Relaxed structures from a DFT study of these cases:
- bulk wurtzite Al0.67Sc0.33N; ordered alloy with zigzag chains of the rarer cation, stress-free
- bulk bcc W; stress-free
- a shorted capacitor of wurtzite Al0.67Sc0.33N (0001) between W(110) electrodes; 8 cation planes thick, ordered alloy with zigzag chains of the rarer cation, bcc W strained to fit the film, abrupt single-domain model

They can include metastable forms, forms that only their symmetry keeps from distorting, and reference structures, such as a clean host or a free molecule. Many lattices were held, and may come from another functional. Learned potentials proposed many of the starting structures, and made any amorphous part.

A periodic stack of film and electrode (48 Al, 81 N, 24 Sc and 60 W atoms), relaxed in r2SCAN+rVV10 with its third lattice vector free:
213
Lattice="5.6364 0 0 -2.8182 14.7152 0 -2.4927 1.2106 32.1701" pbc="T T T"
N 2.987 1.86 1.733
N 0.155 3.062 1.762
N 0.127 6.707 1.842
N 2.887 8.044 1.777
N 2.828 11.508 1.808
N -0.01 12.915 1.796
N -0.16 9.827 2.01
N 2.642 14.674 1.955
N 2.673 4.927 2.051
Sc -0.848 4.893 2.275
Sc -0.892 14.756 2.251
Al 4.722 1.659 2.408
Al 1.905 3.233 2.427
Al -0.957 8.137 2.408
Sc 1.892 9.769 2.448
Al -1.017 11.477 2.444
Al 1.8 13.005 2.384
Al 1.879 6.6 2.46
N 4.617 1.771 4.277
N 1.8 3.104 4.286
N 1.794 6.702 4.319
N -1.05 8.028 4.29
N -1.073 11.59 4.311
N 1.754 12.917 4.265
N -0.775 4.896 4.445
N -0.8 14.723 4.413
N 1.991 9.799 4.555
Sc 2.769 4.901 4.79
Sc -2.883 14.695 4.799
Al 2.835 1.664 4.904
Al 0.02 3.218 4.903
Al 0.006 6.58 4.901
Sc -0.111 9.81 4.868
Al 2.792 11.499 4.93
Al -0.017 13.046 4.888
Al 2.826 8.119 4.954
N 2.901 1.772 6.78
N 0.085 3.121 6.777
N 0.08 6.685 6.78
N 2.901 8.022 6.816
N 2.883 11.603 6.795
N 0.067 12.951 6.769
N 2.671 4.901 6.937
N -2.967 14.715 6.947
N -0.17 9.813 6.995
Sc -0.886 4.901 7.317
Sc 1.932 9.809 7.32
Sc -0.891 14.723 7.345
Al 4.683 1.678 7.395
Al 1.865 3.23 7.391
Al 1.858 6.567 7.403
Al -0.958 8.116 7.419
Al -0.97 11.508 7.398
Al 1.846 13.05 7.397
N 4.608 1.783 9.273
N 1.789 3.138 9.27
N 1.782 6.666 9.282
N -1.031 8.015 9.288
N -1.039 11.607 9.265
N 1.776 12.947 9.269
N -0.808 4.901 9.452
N 2.016 9.809 9.464
N -0.808 14.727 9.491
Sc -0.086 9.814 9.797
Sc -2.903 14.72 9.842
Al 2.828 1.7 9.896
Al 0.009 3.232 9.895
Sc 2.757 4.903 9.857
Al 0.003 6.57 9.909
Al 2.822 8.117 9.889
Al -2.815 11.501 9.879
Al 0.003 13.034 9.895
N -2.727 11.601 11.747
N 2.911 1.81 11.769
N 0.091 3.137 11.772
N 0.076 6.666 11.787
N 2.899 8.019 11.762
N 0.09 12.922 11.764
N -0.165 9.807 11.93
N 2.685 4.908 12.013
N -2.975 14.721 11.984
Sc 1.933 9.814 12.256
Sc -0.856 14.722 12.27
Al -0.954 1.702 12.403
Al 1.858 3.225 12.422
Sc -0.865 4.895 12.388
Al 1.857 6.596 12.404
Al -0.96 8.13 12.385
Al -0.96 11.488 12.385
Al 1.863 13.016 12.389
N -1.027 1.797 14.274
N 1.768 3.122 14.3
N 1.77 6.714 14.274
N -1.03 8.043 14.264
N -1.03 11.591 14.265
N 1.795 12.895 14.259
N 2.012 9.809 14.364
N -0.763 14.726 14.378
N -0.79 4.893 14.568
Sc -2.86 14.696 14.708
Sc 2.714 4.929 14.806
Sc -0.044 9.827 14.801
Al 2.833 1.677 14.887
Al 0.003 6.611 14.915
Al 2.82 8.168 14.858
Al -2.812 11.443 14.88
Al 0.015 13.056 14.855
Al 0.011 3.184 14.98
N 2.897 8.1 16.722
N 0.082 12.983 16.723
N 2.902 1.789 16.756
N 0.055 6.737 16.792
N -2.751 11.49 16.77
N -2.945 14.626 16.787
N 0.078 3.033 16.902
N 2.596 5.001 16.915
N -0.159 9.869 16.968
Sc -0.92 4.904 17.257
Al -0.981 8.188 17.349
Al -0.96 11.568 17.336
Al 1.873 12.997 17.277
Al -0.975 1.493 17.389
Al 1.913 3.266 17.4
Al 1.835 6.697 17.377
Sc -0.937 14.753 17.373
Sc 1.874 9.761 17.509
N 1.655 7.673 19.141
N 1.806 12.626 19.141
N -1.451 0.905 19.206
N -1.162 7.997 19.247
N -1.059 12.325 19.194
N 1.323 0.757 19.299
N 2.295 3.33 19.265
N -0.542 4.917 19.306
N 1.69 10.157 19.701
W -2.616 8.788 20.425
W 0.197 8.937 20.374
W -2.437 11.423 20.356
W 0.405 11.585 20.381
W 2.721 1.673 20.494
W 0.866 4.05 20.508
W -1.202 13.941 20.545
W -4.061 13.971 20.522
W -0.111 1.598 20.563
W -1.017 6.419 20.586
W -1.968 4.069 20.657
W 1.848 6.461 20.669
W 0.854 7.736 22.741
W -1.038 10.194 22.654
W -2.989 12.634 22.69
W -0.156 12.654 22.744
W -1.051 2.846 22.803
W 1.762 2.841 22.812
W -0.087 5.278 22.838
W -1.936 7.74 22.788
W 1.772 10.181 22.757
W -2.034 15.108 22.789
W 0.777 15.113 22.802
W 2.734 5.276 22.862
W -1.985 11.426 24.95
W -0.134 1.607 25.038
W 2.683 1.605 25.024
W -2.925 8.977 24.97
W -0.108 8.966 24.993
W 0.828 11.417 24.967
W -3.888 13.874 24.998
W -1.083 13.866 25.009
W -1.985 4.058 25.063
W 0.822 4.067 25.055
W -1.034 6.521 25.063
W 1.785 6.525 25.051
W 1.712 2.851 27.249
W -3.852 10.207 27.24
W -1.045 10.198 27.204
W -0.08 12.644 27.23
W -2.91 12.654 27.219
W -2.017 15.1 27.222
W 0.801 15.085 27.241
W -1.087 2.835 27.308
W -0.122 5.301 27.305
W 2.683 5.289 27.305
W -1.999 7.745 27.273
W 0.849 7.76 27.273
W -1.802 11.385 29.346
W 2.524 1.739 29.357
W -0.14 8.954 29.37
W -3.803 13.776 29.411
W -1.991 4.052 29.5
W 1.843 6.455 29.528
W -1.086 6.603 29.45
W 0.858 11.428 29.515
W -1.021 13.972 29.548
W -0.281 1.46 29.6
W 0.681 4.024 29.599
W -3.062 9.024 29.593
N 2.172 3.103 31.154
N -0.698 4.344 31.34
N -0.696 7.902 31.34
N -0.493 10.98 31.418
N -3.741 12.853 31.394
N -3.458 9.235 31.622
N -0.851 14.03 31.587
N -0.438 1.277 31.793
N -3.315 6.151 31.919
Sc 0.265 15.824 31.925
Sc 0.276 6.142 32.046
Sc -2.608 11.086 32.005
Al 0.368 2.917 32.068
Al -2.468 4.498 32.095
Al -2.445 7.781 32.142
Al 0.35 9.341 32.081
Al 0.198 12.631 32.112
Al -2.607 14.248 32.083

A periodic stack of film and electrode (48 Al, 81 N, 24 Sc and 60 W atoms), relaxed in r2SCAN+rVV10 with its third lattice vector free:
213
Lattice="5.6364 0 0 -2.8182 14.7152 0 -2.3068 6.0277 32.739" pbc="T T T"
Al 2.592 1.591 0.02
Al -0.194 3.224 0.02
N -0.934 4.871 0.045
Al -0.001 6.45 0.125
Al 2.676 8.043 0.088
N 2.847 1.797 1.838
N 0.047 2.961 1.838
N 2.888 11.553 1.844
N -0.007 12.78 1.846
N 0.013 6.661 1.991
N 2.859 7.95 1.955
N -0.245 9.739 2.009
N 2.537 14.655 2.093
N 2.552 4.834 2.152
Sc -0.982 14.625 2.234
Sc -0.959 4.828 2.305
Sc 1.879 9.764 2.286
Al 1.779 12.954 2.4
Al 4.592 1.604 2.485
Al 1.777 3.155 2.51
Al 1.792 6.528 2.515
Al -1.022 8.089 2.526
Al -1.029 11.396 2.492
N 1.705 12.844 4.311
N 4.503 1.725 4.355
N 1.684 3.032 4.374
N 1.727 6.623 4.402
N -1.089 7.992 4.404
N -1.104 11.508 4.364
N -0.88 14.634 4.529
N -0.875 4.838 4.586
N 1.944 9.747 4.558
Sc 2.673 4.828 4.808
Sc -2.968 14.634 4.763
Al 2.73 1.591 4.935
Al -0.061 6.521 4.939
Al 2.758 8.079 4.944
Sc -0.121 9.754 4.873
Al 2.749 11.421 4.925
Al -0.064 12.965 4.911
Al -0.087 3.153 4.952
N 2.813 1.702 6.82
N -0.003 3.045 6.832
N 0.01 6.623 6.834
N 2.831 7.968 6.836
N 2.834 11.534 6.815
N 0.014 12.861 6.805
N 2.587 4.83 7.036
N 2.584 14.643 6.998
N -0.214 9.748 7.059
Sc -0.956 4.839 7.266
Sc 1.882 9.751 7.296
Sc -0.969 14.634 7.265
Al 4.593 1.599 7.386
Al 1.778 3.147 7.393
Al 1.789 6.521 7.394
Al -1.028 8.062 7.403
Al -1.03 11.433 7.397
Al 1.785 12.969 7.389
N 1.7 3.044 9.28
N 1.715 6.622 9.289
N -1.104 7.962 9.29
N -1.111 11.531 9.283
N 1.707 12.863 9.282
N 1.698 16.42 9.275
N -0.877 4.836 9.496
N 1.952 9.746 9.491
N -0.886 14.637 9.487
Sc 2.665 4.829 9.725
Sc -0.139 9.747 9.731
Sc -2.973 14.646 9.749
Al -0.078 3.146 9.845
Al -0.078 16.319 9.848
Al -0.065 6.521 9.853
Al 2.757 8.065 9.86
Al 2.755 11.425 9.863
Al -0.069 12.963 9.861
N -0.005 3.042 11.732
N 0.013 6.627 11.742
N 2.837 7.971 11.747
N 2.835 11.521 11.75
N -0.005 16.421 11.733
N 0.009 12.856 11.75
N -0.209 9.747 11.943
N 2.588 4.824 11.956
N -3.056 14.648 11.973
Sc -0.946 4.837 12.172
Sc 1.867 9.745 12.224
Sc -0.954 14.639 12.202
Al 1.766 3.137 12.308
Al 1.794 6.524 12.298
Al -1.02 8.074 12.315
Al -1.026 11.413 12.329
Al 1.784 12.952 12.323
Al 1.761 16.335 12.322
N 1.672 3.025 14.197
N 1.73 6.629 14.174
N -1.09 7.978 14.204
N -1.103 11.503 14.221
N 1.711 12.839 14.206
N 1.661 16.452 14.214
N -0.86 4.843 14.398
N -0.876 14.629 14.414
N 1.948 9.747 14.477
Sc 2.669 4.819 14.582
Sc -2.988 14.653 14.613
Al -0.04 6.524 14.745
Sc -0.139 9.739 14.73
Al -0.09 3.152 14.785
Al 2.767 8.049 14.784
Al 2.765 11.432 14.818
Al -0.062 12.953 14.785
Al -0.108 16.32 14.806
N 0.072 6.624 16.623
N 2.596 4.807 16.741
N 2.869 7.913 16.658
N -2.762 11.565 16.729
N 0.025 12.831 16.665
N -3.14 14.657 16.742
N -0.071 16.435 16.72
N -2.849 17.758 16.706
N -0.221 9.723 17.008
Sc -0.971 4.871 17.082
Al 1.847 6.447 17.236
Sc 1.923 9.716 17.192
Sc -1.035 14.604 17.17
Al 1.719 16.294 17.235
Al 1.75 3.216 17.267
Al -0.993 8.013 17.274
Al -0.986 11.422 17.317
Al 1.788 13.003 17.258
W -0.365 9.669 19.55
W 1.601 14.612 19.736
W 3.356 4.831 19.824
W -2.267 12.126 19.796
W 0.553 12.21 19.808
W -0.273 16.976 19.803
W -3.095 17.104 19.837
W 0.591 4.856 19.91
W -1.319 7.255 19.886
W 1.477 7.306 19.918
W 2.444 9.679 19.981
W -1.242 14.566 19.965
W -1.282 10.923 22.022
W 1.488 10.921 22.028
W -3.18 13.375 22.011
W -0.339 13.363 22.035
W 0.626 15.836 22.032
W -2.217 15.851 22.041
W -4.107 18.287 22.04
W -1.261 18.294 22.043
W -0.355 6.015 22.078
W 2.478 6.021 22.087
W -2.214 8.483 22.08
W 0.559 8.477 22.085
W 0.593 4.805 24.291
W 3.419 4.804 24.32
W -1.295 7.26 24.343
W 1.526 7.267 24.323
W -0.356 9.703 24.315
W 2.457 9.704 24.31
W 0.592 12.149 24.266
W -2.244 12.15 24.275
W -1.313 14.615 24.264
W 1.538 14.601 24.256
W -3.153 17.071 24.304
W -0.339 17.058 24.29
W -0.387 13.372 26.418
W 0.537 15.747 26.441
W -0.338 6.016 26.5
W -1.268 10.91 26.519
W 1.517 10.976 26.509
W -3.168 13.426 26.51
W -1.183 18.301 26.492
W 2.477 6.033 26.598
W -2.231 8.491 26.564
W 0.596 8.5 26.631
W -2.314 15.883 26.613
W -4.024 18.248 26.589
N -3.894 16.538 27.943
N 0.578 8.523 28.727
W -2.2 12.219 28.678
W -0.227 17.16 28.657
W -1.087 7.351 28.814
W 2.255 9.659 28.8
W 0.638 12.249 28.774
W -1.113 14.605 28.752
W -2.258 19.567 28.753
W 0.656 19.584 28.775
N 0.553 14.148 29.591
N 0.399 6.31 29.938
W -3.258 17.289 29.897
N -1.443 18.102 29.867
N -2.162 10.763 30.014
N 0.811 10.787 29.996
W 1.953 7.415 30.133
W -0.722 9.611 30.128
N -2.234 15.557 30.099
N -2.221 6.227 30.181
W -3.378 14.016 30.299
N -3.515 17.602 31.763
N 2.015 7.869 31.971
N -0.751 9.064 31.951
N -3.422 13.902 32.178
N -0.59 12.628 32.294
N -0.611 18.93 32.275
Sc -2.343 15.808 32.59
N -0.363 15.763 32.647
Sc 0.341 20.638 32.556
Sc 0.381 10.945 32.665
Al 0.374 17.462 32.705
Al -2.373 19.058 32.706
N -3.267 20.669 32.714
